When a surface Hf atom (bonded to 6 O, and to N of the adsorbate; 1.0 Å below the adsorbate-free surface's top heavy atom; one of 2 alike) beside intact adsorbed SiH(NMe2)3 on bare m-HfO2(-111) surface (coverage 0.76 per nm²) is calculated with PBEsol ΔSCF on r2SCAN+rVV10 geometries (remark: its lab check passed, but had no case like this; its calibration, in a metal, may not carry over; less sure for a transition metal in a compound), the Hf 4f7/2 binding energy (referenced to the vacuum level of the adsorbate-free surface, calibrated to one measured line) is 21.26 eV.